Computed values

formula, system, theory, remark, result
the gas-phase dissociation GaH2(OtBu)⁺ → GaH(OtBu) + H⁺, -, ωB97M-V//ωB97X-D3(BJ), not checked against measurements, dissociation energy at 0 K 7.83 eV
the gas-phase dissociative electron attachment e⁻ + SiH3(dmae) → SiH3⁻ + dmae, dmae: 2-dimethylaminoethoxo, ωB97M-V//ωB97X-D3(BJ), not checked against measurements, thermochemical threshold energy at 0 K 3.30 eV